Computed values

At the r2SCAN on r2SCAN+rVV10 geometries level, a surface Ge atom (bonded to 3 Ge, and to C of the adsorbate; 0.4 Å below the adsorbate-free surface's top heavy atom) beside reacted ZnEt2 (split into C2H5Zn (on Ge) and C2H5 (on Ge)) on bare (100)-oriented germanium surface with asymmetric dimers in a primitive (2×2) pattern (coverage = 0.78/nm2) (remark: other products may be lower) shows a Bader charge on Ge in the ground state of 0.42 e and a Bader charge on core-ionised Ge, counting the hole's positive charge of 0.08 e.